[r²SCAN] Ni2CdIn8 in Cmmm, no. 65: volume = 25 Å³ per atom
[r2SCAN+rVV10] TlGe2SbSe6 in P1, no. 1: formation energy = -0.3 eV per atom
[HSE06] LiGaH4 in I4_1, no. 80: calculated band gap = 4.9 eV
[r²SCAN] SrRu2Sb2 in I4/mmm: magnetic moment = 0.0 μB per atom